First-principles data

Ra2AcSbO6 [P-3m1, No. 164]
functional: r2SCANh
net magnetization: 0.0 μB/atom